Calculated properties

YCu4Zn2 [I4/mmm], +2.25% biaxial strain in the (001) plane, other dimensions held | DFT-HSE06 | density of states within about 0.2 eV of the Fermi level 0.403 states/eV per atom | energy relative to the unstrained cell 10.56 meV/atom | mean in-plane stress, positive in tension 4.599 GPa
ScAgZnAl [F-43m], +1% biaxial strain in the (001) plane | DFT-r2SCAN (remark: doubtful: the average over energy may be far from the value at the Fermi level itself, and can even change the other way) | density of states within about 0.2 eV of the Fermi level 0.287 states/eV per atom
PdAuIn2 [P-3m1], -1.5% biaxial strain in the (0001) plane | DFT (LDA) | density of states within about 0.2 eV of the Fermi level 0.459 states/eV per atom | mean Fermi velocity 8.496 10⁵ m/s | energy relative to the unstrained cell 4.867 meV/atom | mean in-plane stress, positive in tension -2.187 GPa
Hf2C [P-3m1] | DFT (LDA) | density of states within about 0.2 eV of the Fermi level 0.682 states/eV per atom | mean Fermi velocity 3.212 10⁵ m/s